Computed values

| Compound | Symmetry | System | Method | Remark | Result |
|---|---|---|---|---|---|
| AuAsTe | C2/m | (100) surface, 11.8 Å film | DFT-r2SCAN | - | surface energy 0.27 J/m² |
| Rb2Pt3S4 (rubidium platinum sulfide) | No. 69 | neutral S self-interstitial (S(i)), relative to the pure elements, supercell of 36 atoms | OFR2 | doubtful: it includes the strain energy of another functional's geometry | energy of formation 0.30 eV |
| NbW2S3Te3 | No. 8 | 2D form, number of layers: 3 | DFT-HSE06 | - | D(E) averaged from about 0.2 eV below to about 0.2 eV above EF 0.291 states/eV per atom |
| Hf3Ge2 (hafnium germanide) | No. 127 | (1 0 1) slab, slab thickness = 4.9 Å | DFT-HSE06 | - | D(E) averaged from about 0.2 eV below to about 0.2 eV above EF 0.504 states/eV per atom |
| Ti2CrPt2CuAl2 | No. 115 | Zr dopant on a Ti site (Zr(Ti)), 1-in-8 replacement | DFT-r2SCAN | - | a 4.307 Å; unit cell dimension c 6.168 Å; average bond length at the dopant site (8 nearest neighbors) 2.719 Å; lattice volume change on a per-atom basis 1.515 % |
| famatinite Cu3SbS4 | - | Hf dopant on a Sb site (Hf(Sb)), 1-in-4 replacement | r²SCAN+SOC | doubtful: it includes the strain energy of another functional's geometry | ΔE_sub -3.96 eV |
| CsKAgSb (cesium potassium silver antimonide) | No. 40 | neutral K vacancy (V(K)), 32-atom simulation cell | MS0 | doubtful | net magnetic moment of the simulation cell (spin only) 1 μ_B |
| MgAl2O4 spinel | Fd-3m | P substituting for O, 1 in 32 | DFT-PBEsol | - | calculated largest gap near EF 2.689 eV; calculated energy separation between the highest filled and lowest empty states 0.000 eV |
| TeSe | No. 19 | (0 1 0) slab, slab thickness = 16.4 Å | DFT-HSE06 | doubtful: this k-mesh is coarse for a metal | work function Φ 5.06 eV |
| Cd2HgTe3 (cadmium mercury telluride) | No. 156 | neutral H in an interstitial position (H(i)), relative to the pure elements, supercell of 36 atoms | SevenNet-l3i5 (machine-learned potential) | - | energy of formation 0.73 eV |
| TaTi2O6 (tantalum titanium oxide) | No. 162 | - | DFT-PBEsol | - | D(E) averaged from about 0.2 eV below to about 0.2 eV above EF 0.619 states/eV per atom; spin polarization near EF 30.71 %; Hill shear modulus 109.5 GPa; aggregate Young's modulus Y (VRH) 285.9 GPa; C11 407.2 GPa; C12 176.4 GPa |
| L12 TiIr3 | No. 221 | Lu dopant on a Ti site (Lu(Ti)), 1-in-8 replacement | SCAN | - | D(E) averaged from about 0.4 eV below to about 0.4 eV above EF 0.740 states/eV per atom |
| Ag-Al compound AgAl4 | No. 139 | - | OFR2 | doubtful | D(E) averaged from about 0.2 eV below to about 0.2 eV above EF 0.326 states/eV per atom |
| La-Rh-Al compound La2Rh3Al | No. 166 | - | DFT-r2SCAN | - | D(E) averaged from about 0.4 eV below to about 0.4 eV above EF 0.410 states/eV per atom |
| Ti3Cu4Ge2 (titanium copper germanide) | No. 189 | (10-10) slab, slab thickness = 15.9 Å | HISS | doubtful: it includes the strain energy of another functional's geometry | surface energy 2.14 J/m² |
| Tb-Tl compound TbTl3 | No. 221 | - | DFT-PBEsol | not the ground state; doubtful: the average over energy may be far from the value at the Fermi level itself, and can even change the other way | D(E) averaged from about 0.2 eV below to about 0.2 eV above EF 2.156 states/eV per atom |